## cuprite cuprous oxide, substitutional sodium on the copper site adjacent to an interstitial hydrogen atom, charge 0, C1 but nearly Cs symmetry, local vibrational mode: the highest of 3
RPBE at r2SCAN's lattice results
ω_harm: 1133 1/cm

## monoclinic HfO2 (P21/c), Si on Hf's site next to a vacancy of Hf, charge -4, C1 symmetry, local vibrational mode: the 3rd highest of 3, mainly a stretch of O-Si
RPBE at r2SCAN's lattice results
remark: its lab check passed, but had no case like this; may lie within the host's longitudinal optical band
ω_harm: 839 1/cm

## bare Ru(0001), band of the skeletal bend at C bonded to two C and N (mixed with the skeletal bend at CH bonded to two C and Ru; the 2nd highest in wavenumber of 3 such; one mode per cell) at the reacting site after the step aniline → NHPh* + H* (aniline dissociates at a bond to H), 1.0 nm² cell
GGA-PBEsol results
remark: such values missed their lab check in r2SCAN+rVV10; the product may have lower forms
harmonic vibrational wavenumber ν̃: 488 1/cm

## Si(001)-(2×1) surface terminated with hydrogen except at the reaction site, band of the antisymmetric B-H stretch of BH2 bonded to two Si (one mode per cell) at the reacting site after the step B2H6(g) → BH3* + BH3(g) (at the two atoms of one dimer (bare Si and bare Si)), 2.4 nm² cell
GGA-PBEsol results
remark: the product may have lower forms
harmonic vibrational wavenumber ν̃: 2546 1/cm